Simulation summary

NiTaTiSi₃ (space group Amm2)
functional: PBEsol
cell volume per atom: 13.8 Å³/atom